Simulation summary

[r2SCAN meta-GGA] NaCrW₂O₈ [#13]: max. atomic spin moment ms = 2.850 Bohr magnetons
[rev-vdW-DF2] CrVCl₆ [#146]: max. atomic spin moment ms = 2.752 Bohr magnetons
[r2SCAN meta-GGA] Rb₂K₂Mn₃O₅ [#2]: max. atomic spin moment ms = 4.390 Bohr magnetons
[DFT (PBE)] Ta2CoB2 [P4/mbm]: max. atomic spin moment ms = 1.070 Bohr magnetons
[DFT (PBE)] MnFe2Al [I4/mmm]: max. atomic spin moment ms = 2.094 Bohr magnetons
[PBE+U] EuAg₆In₆ [#71]: max. atomic spin moment ms = 6.750 Bohr magnetons
[HSEsol] MnZnAsF [P3m1], at 6 GPa: max. atomic spin moment ms = 4.220 Bohr magnetons
[DFT (PBEsol)] Os₃Si [#225], on the lattice of Mo3Si (remark: doubtful): max. atomic spin moment ms = 0.000 Bohr magnetons